Computed values

We ran r²SCAN on KHfTi2N4 [R3m] and found that its bulk modulus is 169 GPa.
We ran r²SCAN on Ca6Mg19Al4 [F-43m] and found that its bulk modulus is 37 GPa.